Calculated properties

With binary-encounter-Bethe (BEB) theory on G0W0 levels//ωB97X-D3(BJ), we obtain for gaseous GeHEt3 (name: triethylgermane) (remark: this method missed its lab check) a peak total electron-impact ionization cross section of 22.6 Å². Calculations on gaseous HfCl2(OtBu) (name: (tert-butoxo)dichlorohafnium) with binary-encounter-Bethe (BEB) theory on G0W0 levels//ωB97X-D3(BJ) (remark: not checked against measurements) yield a peak total electron-impact ionization cross section of 24.4 Å² and an electron energy at the peak of the ionization cross section of 72 eV.